{"compound": "β-silicon nitride", "system": "complex formed by interstitial H and P replacing Si, charge +1, spin 1/2, about C1 symmetry, nucleus: N with 3 Si at 1.73 to 1.75 Å, 2.41 Å from the atom with the most spin", "method": "DD-PBE0 on HSE06 geometries", "remark": "this charge is never the stable one", "isotropic ¹⁴N hyperfine coupling a [MHz]": 5.61, "axial ¹⁴N hyperfine coupling b (A∥ = a + 2b) [MHz]": 2.85, "quadrupole coupling eQVzz/h of ¹⁴N [MHz]": -2.35, "net spin on the atom (in its Voronoi cell) [electrons]": 0.046}
{"compound": "sinoite (disilicon dinitride oxide)", "system": "Cu replacing Si, charge -2, spin 1/2, about C1 symmetry, nucleus: N with 2 Si at 1.65 Å and 1 Cu at 1.89 Å, 1.89 Å from the atom with the most spin", "method": "r²SCAN on HSE06 geometries", "remark": "in a test radical the isotropic part was over 25% off the all-electron value", "isotropic ¹⁴N hyperfine coupling a [MHz]": 10.6, "axial ¹⁴N hyperfine coupling b (A∥ = a + 2b) [MHz]": 4.93}
{"compound": "wurtzite gallium(III) nitride", "space_group": "P63mc", "system": "N antisite on the Ga site, charge -1, spin 1/2, about Cs symmetry, nucleus: N with 2 N at 1.46 Å, part of the defect and with the most spin", "method": "r²SCAN on HSE06 geometries", "remark": "in a test radical the isotropic part was over 25% off the all-electron value", "isotropic ¹⁴N hyperfine coupling a [MHz]": 66.1, "axial ¹⁴N hyperfine coupling b (A∥ = a + 2b) [MHz]": 40.3}
{"compound": "wurtzite aluminum nitride", "system": "Ge replacing N, charge +2, spin 3/2, about C3v symmetry, nucleus: N with 4 Al at 1.84 to 1.90 Å, 3.37 Å from the atom with the most spin, mean of 3 alike", "method": "PBEsol on HSE06 geometries", "isotropic ¹⁴N hyperfine coupling a [MHz]": 2.11, "axial ¹⁴N hyperfine coupling b (A∥ = a + 2b) [MHz]": 0.92, "quadrupole coupling eQVzz/h of ¹⁴N [MHz]": 0.20, "net spin on the atom (in its Voronoi cell) [electrons]": 0.052}